DFT results

At the DFT (PBEsol) level, tetragonal MgGeS2 (space group P4/mmm, no. 123) shows a bulk modulus of 75 GPa.

At the hybrid DFT (HSE06) level, MgS (space group P3m1) (remark: doubtful: it includes the strain energy of another functional's geometry) shows a heat of formation of -1.55 eV per atom. Experimentally, MgS (niningerite, Fm-3m) has a formation enthalpy of -1.8 eV/atom (298.15 K).

According to rev-vdW-DF2, hexagonal VS2 (space group P-6m2, no. 187) has a R(589 nm) of 43.51 %, a refractive index at 589 nm of 3.514, an optical constant k at λ = 589 nm of 2.122, a refractive index at 193 nm of 1.150 and an optical constant k at λ = 193 nm of 1.757.

At the rev-vdW-DF2 level, rhombohedral Au2RuBr6 (space group R-3, no. 148) shows a V/N of 25.5 Å³ per atom.

According to DFT (r2SCAN), VMoSiC3 (space group P3m1) has a V/N of 11.5 Å³ per atom.

At the PET-OMat-S (machine-learned potential) level, orthorhombic Cu2GeSe2Te (space group Imm2, no. 44) shows a heat of formation of -0.20 eV per atom.

At the EV93 level, orthorhombic CoPt2Cu2Al (space group Fmm2, no. 42) shows a D(E) averaged from about 0.2 eV below to about 0.2 eV above E_F of 0.833 states/eV per atom, a DOS spin polarization near E_F of -34.40 % and a largest local magnetic moment (spin contribution) of 1.462 Bohr magnetons.

According to DFT (PBEsol), monoclinic Y2Co2CIn2 (space group C2/m, no. 12) (at 2.5 GPa) has a V/N of 17.6 Å³ per atom.

According to PET-OMat-S (machine-learned potential), hexagonal NiGe (space group P63/mmc, no. 194) has a heat of formation of -0.27 eV per atom.

At the PET-OMat-S (machine-learned potential) level, tetragonal NiCuZn2Se4 (space group I-42m, no. 121) shows a lowest zone-centre optic mode frequency (negative when imaginary) of 67.83 cm⁻¹.

At the MN15 level, tetragonal MgNa2SnSe4 (space group I-4, no. 82) (in the MgAg2SnSe4 lattice) shows a calculated bandgap of 4.21 eV.

According to DFT (PBEsol), trigonal TaMoSi2C4 (space group P3m1, no. 156) (P3m1 configuration, 30% heteroatomic pairs) has a V/N of 11.8 Å³ per atom.

At the DFT (r2SCAN) level, TiNb2 (space group Cmcm) (+2% biaxial strain in the (100) plane) shows a unit-cell parameter a of 3.266 Å, a b lattice parameter of 13.36 Å, a length of lattice vector c of 4.937 Å, a volumetric mass density of 7.207 g/cm3, an average nearest-neighbor distance ⟨d_NN⟩ of 2.719 Å and a shortest Ti–X distance (X in the first shell) of 2.780 Å.

According to DFT-LDA, cubic Ru (space group Im-3m, no. 229) has a D(E) averaged from about 0.2 eV below to about 0.2 eV above E_F of 1.955 states/eV per atom and an average Fermi velocity of 3.691 10⁵ m/s.

At the MACE-MPA-0 (machine-learned potential) level, orthorhombic Ta3VCo2 (space group Fmm2, no. 42) ([001] axis strained uniaxially by +1.5%) shows an E(ε) − E(0) of 2.040 meV/atom and a σ (uniaxial, tension positive) of 2.883 GPa.

According to DFT (r2SCAN), orthorhombic Co5Al7 (space group Amm2, no. 38) (+3% shear, axes [100] and [010]) has a D(E) averaged from about 0.4 eV below to about 0.4 eV above E_F of 0.715 states/eV per atom, a DOS spin polarization near E_F of -34.14 % and a largest local magnetic moment (spin contribution) of 1.252 Bohr magnetons.